Formula; Symmetry; Method; Result
SnGePb4; Cm; PBEsol; volume 36.7 Å3/atom
IrCo6Ni5; Cmmm; PBEsol; "polycrystalline P-wave velocity 6.137 km s⁻¹; shear sound speed (polycrystalline) 3.376 km s⁻¹; ΘD (elastic) 507.2 K"